Computed values

ZnWMoO4 (Ima2, No. 46); r²SCAN+U; largest atomic moment: 1.70 μB; magnetisation: 0.00 T
LaPdAl (P-62m, No. 189); DFT (r2SCAN); density: 6.84 g/cm³; energy above competing phases: -18 meV/atom; cohesive energy: 4.71 eV/atom; states at Fermi level: 0.69 per eV per atom